The reaction Si(nPr)(OMe)3 → Si(nPr)(OMe)2* + OMe* (Si(nPr)(OMe)3 = trimethoxy(propyl)silane) on Mo(110) (clean surface) (1.12 nm² supercell, gas pressure 10 Pa) was studied in transition-state theory on r2SCAN+rVV10 (remark: this method missed its lab check on sticking probabilities; a lower path may exist), where its log10 of the reverse rate constant in s⁻¹ (250 °C) equals 4.8 and its log10 of the reaction probability per collision (250 °C) equals 0.0. Within r2SCAN+rVV10, one adsorbed Co atom on an Cu(100) substrate (remark: this method missed its lab check on barriers) is found to have a hopping diffusion barrier in the easiest direction of 0.624 eV and a barrier for exchange with a surface atom of 0.934 eV. Within r2SCAN+rVV10, HfO₂ (polar orthorhombic Pca2₁) doped with La on 6.25% of the cation sublattice and charge-balanced by vacancies on 1.56% of O sites ((111)-oriented film at -1% biaxial strain, single Hf₃₀La₂O₆₃ special quasirandom structure) (remark: not checked against measurements) is found to have a lattice constant a of 5.238 Å, a lattice constant b of 5.027 Å and a lattice constant c of 5.082 Å. The initial uptake of bis(tert-butylimido)bis(dimethylamido)molybdenum with no inhibitor on clean molybdenum (110) versus OH-terminated amorphous SiO₂ (4.1 OH/nm²) (precursor pressure of 10 Pa) was studied in transition-state theory on r2SCAN+rVV10 (no better than guessing on published processes) (remark: this method missed its lab check on sticking probabilities; first steps on ideal surfaces, not a film's selectivity; one patch of a glass that a learned potential made; the slab has a lower form; this approach missed its lab check on selectivity; uptake on Mo(110) may be too high; uptake on SiO2 may be too high), where its log10 of the uptake rate on Mo(110) over that on SiO2 (150 °C) equals 0.0, its log10 of the uptake rate on Mo(110) over that on SiO2 (250 °C) equals 0.0 and its log10 of the uptake rate on Mo(110) over that on SiO2 (350 °C) equals 0.0. Within DD-PBE0 on HSE06 geometries, a Mn_Si center in diamond cubic Si (charge -1, spin 2, about Cs symmetry, nucleus: Si with 3 Si at 2.33 to 2.36 Å and 1 Mn at 2.47 Å, 2.47 Å from the atom with the most spin) (remark: may be spin-contaminated; the isotropic part lacks core polarization) is found to have an isotropic ²⁹Si hyperfine coupling a of 33.5 MHz and an axial ²⁹Si hyperfine coupling b (A∥ = a + 2b) of 4.64 MHz. Within binary-encounter-Bethe (BEB) theory on Hartree-Fock orbitals with an ωB97M-V threshold, gaseous LiH (name: lithium hydride) (remark: not checked against measurements) is found to have a total electron-impact ionization cross section at 70 eV of 3.06 Å², a total electron-impact ionization cross section at 100 eV of 2.65 Å², a total electron-impact ionization cross section at 200 eV of 1.80 Å², a total electron-impact ionization cross section at 500 eV of 0.955 Å² and a total electron-impact ionization cross section at 1000 eV of 0.557 Å². Within DFT-r2SCAN, beta-NbPd₃ (r2SCAN cell and atomic positions, with b > a > c) is found to have a mean Fermi velocity of 4.04 ×10⁵ m/s. H_i in a-In-Ga-O (In:Ga = 2:1) (180-atom supercell, sample 6, EF at the CBM, referenced to ½H₂) was studied in HSE06 (relaxed in HSE06) (remark: a learned potential made the glass; the activation energy is too high, to judge by measurements), where its lowest formation energy plus long-range migration barrier (charge +1) equals 0.24 eV.